Calculated properties

Q: What does transition-state theory on HSE06-D3(BJ)//r2SCAN+rVV10 give for the etch step (*Ge)2(*GeH)SiF + HF(g) → (*Ge)2SiF2 + *GeH2 (HF breaking the Si-Ge dimer bond) on Si0.5Ge0.5(100)(2×1) with one H per dimer atom (site with one Si atom initially bonded to one F (1.61 Å) and three Ge (2.38, 2.39, 2.45 Å), 1.22 nm² surface cell) (remark: r2SCAN+rVV10 missed its lab check on barriers; one random arrangement of the alloy)?
A: The log10 of the rate of crossing the barrier in s⁻¹ (from the gas at 1 Torr, per free site, 25 °C) is -15.9, the log10 of the rate of crossing the barrier in s⁻¹ (from the gas at 1 Torr, per free site, 250 °C) is -7.7, the log10 of the rate of crossing the barrier in s⁻¹ (from the gas at 1 Torr, per free site, 600 °C) is -3.2, the log10 of the rate constant of crossing the barrier in s⁻¹ (from the adsorbed state, 25 °C) is -10.4 and the log10 of the rate constant of crossing the barrier in s⁻¹ (from the adsorbed state, 250 °C) is -0.7.

Q: What does transition-state theory on r2SCAN+rVV10 give for the reaction SiH2Cl2(g) → SiH2Cl* + Cl* (dissociative adsorption) at two neighbouring top atoms (bare Si and bare Si) on Si(111) with H termination away from the reaction site (surface cell area 1.15 nm²) (remark: this method missed its lab check on barriers)?
A: The log10 of the rate of crossing the barrier in s⁻¹ (from the gas at 1 Torr, per free site, 400 °C) is 2.4, the log10 of the rate of crossing the barrier in s⁻¹ (from the gas at 1 Torr, per free site, 600 °C) is 2.2, the log10 of the rate of crossing the barrier in s⁻¹ (from the gas at 1 Torr, per free site, 800 °C) is 2.2, the log10 of the rate of crossing the barrier in s⁻¹ (from the gas at 1 Torr, per free site, 1000 °C) is 2.2, the log10 of the rate constant of crossing the barrier in s⁻¹ (from the adsorbed state, 400 °C) is 10.9 and the log10 of the rate constant of crossing the barrier in s⁻¹ (from the adsorbed state, 600 °C) is 11.1.

Task: estimate the transition-state theory on r2SCAN+rVV10 result for the etch step (*O)SiF3 + CH3F(g) → *OCH3 + SiF4(g) (CH3F breaking the last Si-O back bond; once the site has reacted with 1 HF) on amorphous SiO2 with 4.1 × 10¹⁴ F atoms/cm² (scission of the 1.61 Å bond at the Si with starting bonds Si-F 1.56, 1.57, 1.57 Å and Si-O 1.61 Å, in-plane cell area 1.45 nm²) (remark: this method missed its lab check on barriers; one patch of a glass that a learned potential made; one site of one small amorphous model; the surface is metastable, as it has a lower form).
Answer: log10 of the rate of crossing the barrier in s⁻¹ (from the gas at 1 Torr, per free site, 25 °C) -32.0, log10 of the rate of crossing the barrier in s⁻¹ (from the gas at 1 Torr, per free site, 250 °C) -17.6, log10 of the rate of crossing the barrier in s⁻¹ (from the gas at 1 Torr, per free site, 600 °C) -9.7, log10 of the rate constant of crossing the barrier in s⁻¹ (from the adsorbed state, 25 °C) -25.2 and log10 of the rate constant of crossing the barrier in s⁻¹ (from the adsorbed state, 250 °C) -9.8

Task: estimate the transition-state theory on r2SCAN+rVV10 result for the reaction N-SiH2Cl* + NH3 → N-SiH2(NH2)* + HCl (co-reactant's ligand exchange; following N-H* + SiH2Cl2 → N-SiH2Cl* + HCl; the grafted Si is bonded to one NH of the surface) on β-Si3N4(0001) with 6.0 NH2 and 6.0 NH per nm² (1.50 nm² cell) (remark: this method missed its lab check on barriers; the products lie above the transition state).
Answer: log10 of the rate of crossing the barrier in s⁻¹ (from the gas at 1 Torr, per free site, 100 °C) -1.5, log10 of the rate of crossing the barrier in s⁻¹ (from the gas at 1 Torr, per free site, 200 °C) -0.7, log10 of the rate of crossing the barrier in s⁻¹ (from the gas at 1 Torr, per free site, 300 °C) -0.2, log10 of the rate of crossing the barrier in s⁻¹ (from the gas at 1 Torr, per free site, 400 °C) 0.2, log10 of the rate constant of crossing the barrier in s⁻¹ (from the adsorbed state, 100 °C) 4.8 and log10 of the rate constant of crossing the barrier in s⁻¹ (from the adsorbed state, 200 °C) 6.3

Q: What does transition-state theory on HSE06-D3(BJ)//r2SCAN+rVV10 give for the reaction SiH3CH3(g) → SiH2CH3* + H* (dissociative adsorption; SiH2CH3 goes to the Ge rest atom and H to the Ge adatom) at an adatom and the nearest rest atom (bare Ge and bare Ge) on clean Ge(111)-(2×2) adatom reconstruction (surface cell area 1.66 nm²) (remark: r2SCAN+rVV10 missed its lab check on barriers; a lower path may exist)?
A: The log10 of the rate of crossing the barrier in s⁻¹ (from the gas at 1 Torr, per free site, 300 °C) is -2.0, the log10 of the rate of crossing the barrier in s⁻¹ (from the gas at 1 Torr, per free site, 400 °C) is -1.5, the log10 of the rate of crossing the barrier in s⁻¹ (from the gas at 1 Torr, per free site, 500 °C) is -1.1, the log10 of the rate constant of crossing the barrier in s⁻¹ (from the adsorbed state, 300 °C) is 4.7, the log10 of the rate constant of crossing the barrier in s⁻¹ (from the adsorbed state, 400 °C) is 5.6 and the log10 of the rate constant of crossing the barrier in s⁻¹ (from the adsorbed state, 500 °C) is 6.3.